With MACE-MPA-0 (machine-learned potential), we obtain for the Ga4AlP3As2(11-20) surface (R3m) (7.8 Å film) a surface energy γ of 0.66 J/m2.